Calculated properties

Task: estimate the PBEsol+DMFT result for IrMnNbRu (space group #216) ((111) biaxial strain, ε = +1%).
Answer: maximum long-time d-shell magnetic moment in the paramagnetic phase 3.925 μ_B and maximum short-time (τ = 0) d-shell moment 4.030 μ_B

Q: What does PBEsol+DMFT give for HfV₃ (space group #225)?
A: The maximum long-time d-shell magnetic moment in the paramagnetic phase is 0.764 μ_B, the maximum short-time (τ = 0) d-shell moment is 2.071 μ_B and the quasiparticle mass enhancement 1/Z is 1.543.

Q: What does PBEsol+DMFT give for RuTa₅ (space group #12)?
A: The maximum long-time d-shell magnetic moment in the paramagnetic phase is 0.050 μ_B, the maximum short-time (τ = 0) d-shell moment is 1.509 μ_B and the quasiparticle mass enhancement 1/Z is 1.013.

Task: estimate the PBEsol+DMFT result for MgVO3 (space group Cmcm).
Answer: maximum long-time d-shell magnetic moment in the paramagnetic phase 1.013 μ_B and maximum short-time (τ = 0) d-shell moment 1.585 μ_B

Q: What does PBEsol+DMFT give for Br₆Cu₂Mo (space group #148)?
A: The maximum long-time d-shell magnetic moment in the paramagnetic phase is 2.286 μ_B and the maximum short-time (τ = 0) d-shell moment is 2.701 μ_B.

Q: What does PBEsol+DMFT give for FeNiCu2 (space group P4mm)?
A: The maximum long-time d-shell magnetic moment in the paramagnetic phase is 2.211 μ_B and the maximum short-time (τ = 0) d-shell moment is 2.556 μ_B.

Task: estimate the PBEsol+DMFT result for alpha-Ti.
Answer: maximum long-time d-shell magnetic moment in the paramagnetic phase 0.136 μ_B, maximum short-time (τ = 0) d-shell moment 1.679 μ_B and quasiparticle mass enhancement 1/Z 1.213

Task: estimate the PBEsol+DMFT result for Rh3AsP (space group I212121) (+2.4% biaxial strain in the (100) plane, other dimensions held).
Answer: maximum long-time d-shell magnetic moment in the paramagnetic phase 0.075 μ_B, maximum short-time (τ = 0) d-shell moment 1.193 μ_B and quasiparticle mass enhancement 1/Z 1.120

Task: estimate the PBEsol+DMFT result for La2Ni2AsP (space group Amm2).
Answer: maximum long-time d-shell magnetic moment in the paramagnetic phase 0.049 μ_B, maximum short-time (τ = 0) d-shell moment 1.000 μ_B and quasiparticle mass enhancement 1/Z 1.140

Task: estimate the PBEsol+DMFT result for GaRhRuZr (space group #216).
Answer: maximum long-time d-shell magnetic moment in the paramagnetic phase 0.027 μ_B, maximum short-time (τ = 0) d-shell moment 1.441 μ_B and quasiparticle mass enhancement 1/Z 1.107

Q: What does PBEsol+DMFT give for Cl₂MnO₂Sr₂ (space group #139)?
A: The maximum long-time d-shell magnetic moment in the paramagnetic phase is 4.790 μ_B and the maximum short-time (τ = 0) d-shell moment is 4.811 μ_B.

Task: estimate the PBEsol+DMFT result for Ta3MoN2 (space group P3m1).
Answer: maximum long-time d-shell magnetic moment in the paramagnetic phase 0.138 μ_B, maximum short-time (τ = 0) d-shell moment 1.770 μ_B and quasiparticle mass enhancement 1/Z 1.058

Task: estimate the PBEsol+DMFT result for ScCo2Pb (space group Fm-3m).
Answer: maximum long-time d-shell magnetic moment in the paramagnetic phase 0.566 μ_B, maximum short-time (τ = 0) d-shell moment 1.456 μ_B and quasiparticle mass enhancement 1/Z 2.264

Task: estimate the PBEsol+DMFT result for Mo₃N₄V (space group #187) (shear strain of +2.4% between the [0001] and [11̄00] directions).
Answer: maximum long-time d-shell magnetic moment in the paramagnetic phase 0.088 μ_B, maximum short-time (τ = 0) d-shell moment 1.673 μ_B and quasiparticle mass enhancement 1/Z 1.130

Q: What does PBEsol+DMFT give for AlNi₂Zr (space group #194)?
A: The maximum long-time d-shell magnetic moment in the paramagnetic phase is 0.031 μ_B, the maximum short-time (τ = 0) d-shell moment is 1.013 μ_B and the quasiparticle mass enhancement 1/Z is 1.108.

Q: What does PBEsol+DMFT give for C₃NbTa₂ (space group #129)?
A: The maximum long-time d-shell magnetic moment in the paramagnetic phase is 0.076 μ_B, the maximum short-time (τ = 0) d-shell moment is 1.657 μ_B and the quasiparticle mass enhancement 1/Z is 1.023.

Task: estimate the PBEsol+DMFT result for AuNi₂Si (space group #123).
Answer: maximum long-time d-shell magnetic moment in the paramagnetic phase 0.086 μ_B, maximum short-time (τ = 0) d-shell moment 0.983 μ_B and quasiparticle mass enhancement 1/Z 1.334

Task: estimate the PBEsol+DMFT result for HfV5 (space group Cmmm).
Answer: maximum long-time d-shell magnetic moment in the paramagnetic phase 0.735 μ_B, maximum short-time (τ = 0) d-shell moment 2.022 μ_B and quasiparticle mass enhancement 1/Z 1.424

Task: estimate the PBEsol+DMFT result for Fe₁₀HfTi (space group #12).
Answer: maximum long-time d-shell magnetic moment in the paramagnetic phase 2.008 μ_B and maximum short-time (τ = 0) d-shell moment 2.459 μ_B

Task: estimate the PBEsol+DMFT result for GeLiRuTa (space group #216) (same cell size and shape as LiTaRuSi).
Answer: maximum long-time d-shell magnetic moment in the paramagnetic phase 0.048 μ_B and maximum short-time (τ = 0) d-shell moment 1.454 μ_B

Task: estimate the PBEsol+DMFT result for B2 MnPd (shear strain of +5.4% between the [110] and [001] directions) (remark: not the ground state).
Answer: maximum long-time d-shell magnetic moment in the paramagnetic phase 3.976 μ_B and maximum short-time (τ = 0) d-shell moment 4.052 μ_B

Q: What does PBEsol+DMFT give for GeTi₇ (space group #200)?
A: The maximum long-time d-shell magnetic moment in the paramagnetic phase is 0.266 μ_B, the maximum short-time (τ = 0) d-shell moment is 1.681 μ_B and the quasiparticle mass enhancement 1/Z is 1.255.

Q: What does PBEsol+DMFT give for MoS₅Se₃W₃ (space group #156)?
A: The maximum long-time d-shell magnetic moment in the paramagnetic phase is 0.000 μ_B and the maximum short-time (τ = 0) d-shell moment is 1.731 μ_B.

Q: What does PBEsol+DMFT give for P₄V (space group #15) (biaxially strained by -2.4% in the (100) plane, cell otherwise fixed)?
A: The maximum long-time d-shell magnetic moment in the paramagnetic phase is 0.453 μ_B, the maximum short-time (τ = 0) d-shell moment is 1.910 μ_B and the quasiparticle mass enhancement 1/Z is 1.453.